Computed values

| crystal | space group | case | theory | remark | result |
|---|---|---|---|---|---|
| HZO | P-1 | Rh incorporated on the Zr sublattice (RhZr), alloy with an ordered atomic arrangement | DD-RSH-CAM | less sure for a partly filled d or f shell | (2-/3-) thermodynamic transition level above the valence band edge 5.13 eV; (2-/3-) thermodynamic transition level below the conduction band edge 1.40 eV |
| Pca2₁ HfO2 with Si on 3.12% and Sn on 3.12% of the cation sites | - | fully relaxed, one Hf30SiSnO64 SQS, uniform shift-across (SA) switching path through Pbcm, O passing through the cation planes | LDA | the same calculation in r2SCAN+rVV10 missed its lab check; real films switch at far lower fields | E_c (intrinsic, max. path slope, forward) 21.0 MV/cm; homogeneous-switching coercive field from the path's steepest slope, backward 20.6 MV/cm |
| amorphous InGaO_x (In/Ga = 3/1) | - | In atom (bonded to 6 O at 2.09 to 2.36 Å), pristine structure from quench run 8 | LAK on r2SCAN geometries | such values missed their lab check, which had only other elements; a learned potential made the glass | ¹¹⁵In nuclear quadrupole coupling constant (C_Q) -210 MHz |
| bare TiN(100) | - | Cl atom (in Cl2Si; bonded to Si, and to Ti of the surface; one of 2 alike) of the adsorbed product of the step SiCl3* → SiCl2* + Cl* (earlier: Si2Cl6 dissociates at its bond to SiCl3; SiCl3 = trichlorosilyl), coverage 0.86 per nm² | PBEsol ΔSCF on r2SCAN+rVV10 geometries | not checked against measurements; the program warned about the relaxation's electronic state; the product may have lower forms | BE(Cl 2p3/2) + Φ(adsorbate-free surface) − BE(Cl 2p3/2, Cl bonded to Si in Si2Cl6 gas) -3.78 eV |
| a-In–Ga–Zn–O with cation ratio In:Ga:Zn = 2:3:1 | - | O atom (neighbours Ga at 1.76 Å (which has 3 O), In at 2.06 Å (6 O), Zn at 2.17 Å (5 O); 3.11 Å from the defect) at an O vacancy (charge +2; the missing O was bonded to 2 In and 2 Ga; nearest metals Ga at 2.4 Å, In at 2.5 Å, Ga at 2.6 Å, In at 2.9 Å and In at 3.6 Å), 1 eV broadening applied, energy calibrant: measured ZnO peak | r2SCAN with a full core hole | not checked against measurements; a learned potential made the glass | O K-edge absorption cross section at the 1st of 5 peaks 0.40 Mb; O K-edge XANES peak height (absolute cross section, 2nd of 5 peaks) 0.74 Mb; absolute height of the 3rd of 5 oxygen K-edge absorption peaks 0.74 Mb; oxygen K-edge X-ray absorption cross section at peak 4 of 5 0.84 Mb; oxygen K-edge X-ray absorption cross section at peak 5 of 5 0.45 Mb |
| otherwise H-terminated Si(110) | - | band of the Si-H stretch of SiH bonded to three Si (2 modes per cell) at the reacting site after the step Br* + H* → HBr(g) (at two bonded surface atoms (Ge-Br and Ge-H)), computational cell 1.3 nm² in area | rev-vdW-DF2 | the product may have lower forms | average interatomic distance in the bonds that stretch 1.509 Å |
| ferroelectric orthorhombic hafnia | - | O-Si pair (O_i–Si_Hf), charge -1, spin 1/2, about C1 symmetry, nucleus: O with 1 Si at 1.77 Å and 2 Hf at 2.15 to 2.34 Å, 2.48 Å from the atom with the most spin | HSE06 | this charge is never the stable one; the electron may be partly the host's own | Fermi contact hyperfine coupling a_iso of ¹⁷O -11.8 MHz; uniaxial hyperfine constant b of the oxygen-17 nucleus (A∥ = a + 2b) -5.86 MHz; oxygen-17 quadrupole coupling constant (QCC) -4.28 MHz; EFG asymmetry parameter η 0.71; spin density integrated over the atom's Voronoi cell 0.033 electrons; net s-electron spin within the atom's projector augmented-wave sphere 0.002 electrons |
| a-In–Ga–Zn–O with cation ratio In:Ga:Zn = 1:2:1 | - | 18 In atoms, pristine structure from quench run 8 | r2SCAN | not checked against measurements; a learned potential made the glass | mean initial-state ΔE_B(In 1s) for the 7 sites with In–O coordination number 5 (zero at the mean of all In sites) 0.14 eV; mean initial-state ΔE_B(In 1s) for the 11 sites with In–O coordination number 6 (zero at the mean of all In sites) -0.09 eV |